| Crystal | Space group | Case | Method | Remark | Surface energy per unit area [J m-2] |
|---|---|---|---|---|---|
| GdNi₂(3 3 1) | Fd-3m, No. 227 | - | r²SCAN | - | 1.54 |
| InZr2S4 | P2/m | (001) surface | r²SCAN | - | 0.06 |
| Ti₂CuGe₄(1 7 0) | Cmcm, No. 63 | - | r²SCAN | - | 1.37 |
| LiSr₂Fe₂N₃(1 1 1) | C2/c, No. 15 | - | r²SCAN | may be polar | 0.78 |